First-principles data

r2SCAN ΔSCF on r2SCAN+rVV10 geometries predicts that a surface Al atom (bonded to 3 N and F; 1.8 Å below the adsorbate-free surface's top heavy atom) beside intact adsorbed ZrCl4 on AlN(0001), with three F for every four top Al atoms (coverage 1.00 per nm²) (remark: its lab check passed, but had no case like this; the slab has an unscreened polarization field; the slab's own field lowers the top's lines by roughly 0.55 eV against the substrate's; a bond of the surface opens) has an Al 2p3/2 binding energy shift relative to the substrate peak of 0.83 eV and an initial-state component of the Al 2p3/2 binding energy shift with respect to the substrate line of 0.56 eV.

r2SCAN ΔSCF on r2SCAN+rVV10 geometries gives an Al atom (in C3H7AlO; bonded to O, and to 3 O of the surface) of the adsorbed product of the step O-H* + O-AlMe(OiPr)* → (O)2Al(OiPr)* + CH4 (earlier: AlMe2(OiPr) monomer binds at O-H and loses Me as CH4) on hydroxyl-terminated α-Al$_{2}$O$_{3}$(0001) at a bridging OH coverage of 15.3 nm⁻² (coverage 0.73 per nm²) (remark: its lab check passed, but had no case like this; the product may have lower forms) an Al 2p3/2 binding energy shift relative to the substrate peak of -0.18 eV and an initial-state component of the Al 2p3/2 binding energy shift with respect to the substrate line of -0.61 eV.

r2SCAN ΔSCF on r2SCAN+rVV10 geometries predicts that an Al atom (in AlCl2; bonded to 2 Cl, and to 3 O of the surface) of the adsorbed product of the step O-H* + AlCl3 → O-AlCl2* + HCl on hydroxylated monoclinic HfO$_{2}$ (001) facet with 7.6 μ-OH groups per nm² (coverage 0.95 per nm²) (remark: not checked against measurements; the product may have lower forms) has a ΔE$_{B}$(Al 2p3/2) relative to Al bound to 3 Cl in AlCl$_{3}$(g) of -3.31 eV, a ΔBE_initial(Al 2p3/2) vs. Al bonded to 3 Cl in AlCl$_{3}$(g) of -2.01 eV and a screening term in ΔE$_{B}$(Al 2p3/2) relative to Al bound to 3 Cl in AlCl$_{3}$(g) of -1.30 eV.

RPBE ΔSCF on r2SCAN+rVV10 geometries predicts that a surface Al atom (bonded to 6 Ni and 2 Al, and to O of the adsorbate; 0.2 Å above the adsorbate-free surface's top heavy atom) beside intact adsorbed WOCl4 on bare NiAl(110) (coverage 1.08 per nm²) (remark: its lab check passed, but had no case like this; partly dissociated, with a bond stretched by over 18%) has an Al 2p3/2 binding energy shift relative to the substrate peak of 0.43 eV.

RPBE ΔSCF on r2SCAN+rVV10 geometries gives a surface Al atom (bonded to 6 Ru and 3 Al, and to C of the adsorbate; 0.1 Å below the adsorbate-free surface's top heavy atom) beside intact adsorbed phenol on bare RuAl (110) substrate (coverage 1.00 per nm²) (remark: its lab check passed, but had no case like this) an Al 2p3/2 binding energy shift relative to the substrate peak of 0.46 eV.

HSE06 ΔSCF on r2SCAN+rVV10 geometries predicts that an Al atom (bonded to H and 2 C, and to O of the surface) of intact adsorbed AlHMe2 on α-cristobalite SiO$_{2}$(101) surface with 2.4 OSi(CH3)3 and 2.4 OH groups per nm² (coverage 0.61 per nm²) (remark: not checked against measurements; one of several forms of this termination) has a core-level Al 2p3/2 binding-energy shift (relative to Al bonded to H and 2 C in gaseous AlHMe2) of -2.30 eV.

r2SCAN ΔSCF on r2SCAN+rVV10 geometries gives an Al atom (in C4H10AlO; bonded to O and C, and to 2 N and Ga of the surface) of reacted AlMe2(OiPr) (split into C4H10AlO (on Ga and N) and CH3 (on Ga)) on bare GaN (10-10) substrate (coverage 1.01 per nm²) (remark: not checked against measurements; other products may be lower) a ΔBE(Al 2p3/2) vs. Al bonded to O and 2 C in AlMe2(OiPr) gas of -0.52 eV, an initial-state part of the Al 2p3/2 shift (relative to Al bonded to O and 2 C in gaseous AlMe2(OiPr)) of 1.23 eV and a final-state shift ΔE$_{f}$ of the Al 2p3/2 level relative to Al bonded to O and 2 C in gaseous Me2Al(O-i-Pr) of -1.75 eV.